Computed values

MoO2F2 adsorbed on Mo(110) precovered with 10.7 O per nm², 1.12 nm² cell
functional: rev-vdW-DF2
remark: the layer rearranges into a higher form than its reference, and a lower one may exist; the layer has a lower arrangement that the search missed
shortest molybdenum-molybdenum bond from adsorbate to surface: 2.73 angstrom
d(O_ads–Mo_surf), shortest: 2.04 angstrom
longest Mo-F bond length in the adsorbate: 1.86 angstrom
longest Mo-O bond length in the adsorbate: 2.13 angstrom